r2SCAN+rVV10 predicts that C₁₃H₈Cl₄N₂ (P1̄) has an average Bader charge of C of 0.19 e, an average Bader charge of H of 0.14 e, an average Bader charge of N of -1.35 e and an average Bader charge of Cl of -0.24 e. r2SCAN+rVV10 gives La6 N1 P2 Se3 (C2/m) a N 2p electron count per atom (filled states) of 4.0, an occupied N 2p band center relative to the Fermi level of -2.67 eV, a Se 4p electron count per atom (filled states) of 4.5 and an occupied Se 4p band center relative to the Fermi level of -3.98 eV. r2SCAN predicts that pyrochlore Lu₂Rh₂O₇ has a bare conduction-electron plasma energy E_p of 1.55 eV, a lowest plasmon energy ħω_pl of 12.37 eV, a solar absorptance α_s (opaque) of 77 %, a daylight transmittance of a 10 nm film of 84 % and an average interband contribution to Im(ε) in the 800–2500 nm range of 4.9. r2SCAN gives Ba4 Cu3 Zn1 (Pmm2) a spectral reflectance R(λ) at 450 nm of 45 %, a spectral reflectance R(λ) at 550 nm of 59 %, a spectral reflectance R(λ) at 633 nm of 62 % and a spectral reflectance R(λ) at 650 nm of 62 %. r2SCAN+rVV10 predicts that Ag2 Ba1 S1 Sn1 Te3 (P1) has an average Bader charge of Ag of 0.20 e, an average Bader charge of Ba of 1.47 e, an average Bader charge of Sn of 1.00 e, an average Bader charge of Te of -0.63 e and an average Bader charge of S of -0.96 e. r2SCAN gives Ge1 La4 O1 Sn1 (Cmcm) a Fermi-level DOS including spin-orbit effects of 0.72 per eV per atom. r2SCAN+rVV10 gives Co5 La12 Pt1 (C2/m) a volume per atom of 30.5 Å3/atom. r2SCAN+rVV10 gives Fr2AgInBr6 (Fm-3m) an electron DOS mass m_de of 0.21 m_0, an effective density of states for electrons at T = 300 K of 2.4e+18 cm^-3, an energy distance from the lowest conduction band to the next of 4.08 eV, a m_h* of 0.66 m_0, a m_dh* of 4.0 m_0 and a N_V (300 K) of 2e+20 cm^-3.